Calculated properties

hexagonal YAgPb intermetallic (P6̄2m) (DFT-r2SCAN optimised crystal structure) was studied in PBEsol + Boltzmann transport with a constant mean free path (remark: not checked against measurements), where its transverse orbital magnetoresistance Δρ/ρ at Bλ = 100 T nm (averaged over three axes) equals 2.7 %, its transverse orbital magnetoresistance Δρ/ρ at Bλ = 1000 T nm (averaged over three axes) equals 92 %, its relative resistivity change from orbital motion in a longitudinal magnetic field, averaged over three axes at Bℓ = 100 T nm equals 0.80 % and its relative resistivity change from orbital motion in a longitudinal magnetic field, averaged over three axes at Bℓ = 1000 T nm equals 16 %.
hexagonal lithium carbide LiC₆ (P6/mmm) (DFT-r2SCAN optimised crystal structure) was studied in LAK + Boltzmann transport with a constant mean free path (remark: not checked against measurements), where its transverse orbital magnetoresistance Δρ/ρ at Bλ = 100 T nm (averaged over three axes) equals 0.50 %, its transverse orbital magnetoresistance Δρ/ρ at Bλ = 1000 T nm (averaged over three axes) equals 15 %, its relative resistivity change from orbital motion in a longitudinal magnetic field, averaged over three axes at Bℓ = 100 T nm equals 0.12 % and its relative resistivity change from orbital motion in a longitudinal magnetic field, averaged over three axes at Bℓ = 1000 T nm equals 4.9 %.
Ti2Ni-type CoHf₂ (DFT-r2SCAN optimised crystal structure) was studied in r2SCAN + SOC + Boltzmann transport with a constant mean free path (remark: not checked against measurements), where its transverse orbital magnetoresistance Δρ/ρ at Bλ = 100 T nm (averaged over three axes) equals 1.9 %, its transverse orbital magnetoresistance Δρ/ρ at Bλ = 1000 T nm (averaged over three axes) equals 47 %, its relative resistivity change from orbital motion in a longitudinal magnetic field, averaged over three axes at Bℓ = 100 T nm equals 0.39 % and its relative resistivity change from orbital motion in a longitudinal magnetic field, averaged over three axes at Bℓ = 1000 T nm equals 4.0 %.
YB12 (Fm-3m) (r2SCAN structure) was studied in r2SCAN + Boltzmann transport with a constant mean free path (remark: not checked against measurements), where its transverse orbital magnetoresistance Δρ/ρ at Bλ = 100 T nm (averaged over three axes) equals 0.32 %, its transverse orbital magnetoresistance Δρ/ρ at Bλ = 1000 T nm (averaged over three axes) equals 14 %, its relative resistivity change from orbital motion in a longitudinal magnetic field, averaged over three axes at Bℓ = 100 T nm equals 0.16 % and its relative resistivity change from orbital motion in a longitudinal magnetic field, averaged over three axes at Bℓ = 1000 T nm equals 5.4 %.
Within r2SCAN + SOC + Boltzmann transport with a constant mean free path, Pd7Ga3 (C2/m) (r2SCAN structure, axes b < c < a) (remark: not checked against measurements) is found to have a transverse orbital magnetoresistance Δρ/ρ at Bλ = 100 T nm (averaged over three axes) of 2.2 %, a transverse orbital magnetoresistance Δρ/ρ at Bλ = 1000 T nm (averaged over three axes) of 54 %, a relative resistivity change from orbital motion in a longitudinal magnetic field, averaged over three axes at Bℓ = 100 T nm of 1.1 % and a relative resistivity change from orbital motion in a longitudinal magnetic field, averaged over three axes at Bℓ = 1000 T nm of 28 %.
Lu3Ni6Si2 (Im-3m) (r2SCAN structure) was studied in HSE06 + Boltzmann transport with a constant mean free path (remark: not checked against measurements), where its transverse orbital magnetoresistance Δρ/ρ at Bλ = 100 T nm (averaged over three axes) equals 9.5 %, its transverse orbital magnetoresistance Δρ/ρ at Bλ = 1000 T nm (averaged over three axes) equals 210 %, its relative resistivity change from orbital motion in a longitudinal magnetic field, averaged over three axes at Bℓ = 100 T nm equals 1.8 % and its relative resistivity change from orbital motion in a longitudinal magnetic field, averaged over three axes at Bℓ = 1000 T nm equals 14 %.
Within LAK + Boltzmann transport with a constant mean free path, trigonal La₂PI₂ (P3̄m1) (DFT-r2SCAN optimised crystal structure) (remark: not checked against measurements; without dispersion, so weakly bound layers or chains may lie too far apart) is found to have a transverse orbital magnetoresistance Δρ/ρ at Bλ = 100 T nm (averaged over three axes) of 0.52 %, a transverse orbital magnetoresistance Δρ/ρ at Bλ = 1000 T nm (averaged over three axes) of 34 %, a relative resistivity change from orbital motion in a longitudinal magnetic field, averaged over three axes at Bℓ = 100 T nm of 0.21 % and a relative resistivity change from orbital motion in a longitudinal magnetic field, averaged over three axes at Bℓ = 1000 T nm of 13 %.
Within HSE06 + Boltzmann transport with a constant mean free path, orthorhombic yttrium platinum silicide YPt₂Si (Pnma) (crystal structure from r²SCAN, lattice constants ordered c < b < a) (remark: not checked against measurements) is found to have a transverse orbital magnetoresistance Δρ/ρ at Bλ = 100 T nm (averaged over three axes) of 1.7 %, a transverse orbital magnetoresistance Δρ/ρ at Bλ = 1000 T nm (averaged over three axes) of 51 %, a relative resistivity change from orbital motion in a longitudinal magnetic field, averaged over three axes at Bℓ = 100 T nm of 1.1 % and a relative resistivity change from orbital motion in a longitudinal magnetic field, averaged over three axes at Bℓ = 1000 T nm of 25 %.
InZr₂C MAX phase (DFT-r2SCAN optimised crystal structure) was studied in HSE06 + Boltzmann transport with a constant mean free path (remark: not checked against measurements), where its transverse orbital magnetoresistance Δρ/ρ at Bλ = 100 T nm (averaged over three axes) equals 1.4 %, its transverse orbital magnetoresistance Δρ/ρ at Bλ = 1000 T nm (averaged over three axes) equals 54 %, its relative resistivity change from orbital motion in a longitudinal magnetic field, averaged over three axes at Bℓ = 100 T nm equals 0.22 % and its relative resistivity change from orbital motion in a longitudinal magnetic field, averaged over three axes at Bℓ = 1000 T nm equals 4.3 %.
Within r2SCAN + Boltzmann transport with a constant mean free path, orthorhombic YMg₄Cu intermetallic (Cmmm) (r2SCAN cell and atomic positions, with b > a > c) (remark: not checked against measurements) is found to have a transverse orbital magnetoresistance Δρ/ρ at Bλ = 100 T nm (averaged over three axes) of 8.2 %, a transverse orbital magnetoresistance Δρ/ρ at Bλ = 1000 T nm (averaged over three axes) of 110 %, a relative resistivity change from orbital motion in a longitudinal magnetic field, averaged over three axes at Bℓ = 100 T nm of 4.3 % and a relative resistivity change from orbital motion in a longitudinal magnetic field, averaged over three axes at Bℓ = 1000 T nm of 38 %.
Within r2SCAN + Boltzmann transport with a constant mean free path, Lu2Ni2In (P4/mbm) (r2SCAN structure) (remark: not checked against measurements) is found to have a transverse orbital magnetoresistance Δρ/ρ at Bλ = 100 T nm (averaged over three axes) of 3.0 %, a transverse orbital magnetoresistance Δρ/ρ at Bλ = 1000 T nm (averaged over three axes) of 68 %, a relative resistivity change from orbital motion in a longitudinal magnetic field, averaged over three axes at Bℓ = 100 T nm of 0.79 % and a relative resistivity change from orbital motion in a longitudinal magnetic field, averaged over three axes at Bℓ = 1000 T nm of 11 %.
AlB2-type magnesium diboride (P6/mmm) (DFT-r2SCAN optimised crystal structure) was studied in HSE06 + Boltzmann transport with a constant mean free path (remark: not checked against measurements), where its transverse orbital magnetoresistance Δρ/ρ at Bλ = 100 T nm (averaged over three axes) equals 0.24 %, its transverse orbital magnetoresistance Δρ/ρ at Bλ = 1000 T nm (averaged over three axes) equals 15 %, its relative resistivity change from orbital motion in a longitudinal magnetic field, averaged over three axes at Bℓ = 100 T nm equals 0.070 % and its relative resistivity change from orbital motion in a longitudinal magnetic field, averaged over three axes at Bℓ = 1000 T nm equals 4.3 %.